{"compound": "hafnon (HfSiO₄)", "system": "zirconium replacing silicon (Zr(Si))", "method": "HSE06", "remark": "this charge state isn't settled", "shortest Zr–O bond length, q = +4 [Å]": 1.89, "Δr(Zr) from the lattice site, q = +4 [Å]": 1.75, "shortest Zr–O bond length, q = +3 [Å]": 1.90, "Δr(Zr) from the lattice site, q = +3 [Å]": 1.37, "shortest Zr–O bond length, q = 0 [Å]": 1.88, "Δr(Zr) from the lattice site, q = 0 [Å]": 0.00}